DFT results

| Formula | Symmetry | Case | Functional | Computed smallest direct gap [eV] | experiment |
|---|---|---|---|---|---|
| tungsten disulphide | P63/mmc | two-dimensional (2D) nanosheet, 1 ML | HSE03 | 2.259 | bulk WS2 (P63/mmc): smallest direct gap = 1.98 eV (300 K, A exciton transition energy, exciton binding not added) |
| HfCaO2Te | I4mm | - | HSEsol | 2.377 | - |
| ThTe2I2 | C2/m | sheet, 2 layers | DFT-PBEsol | 1.113 | - |
| (010) polar orthorhombic hafnium dioxide surface | Pca21 | 10.1 Å slab | HSE06@PBE | 5.309 | bulk HfO2 (phase not stated): smallest direct gap = 5.9 eV |